Simulation summary

We ran vdW-DF2 on adsorbed acetic acid on the bare (110) surface of molybdenum (0.89 intact molecules per nm²) and found that its shortest bond from adsorbate C to surface Mo is 2.26 angstrom.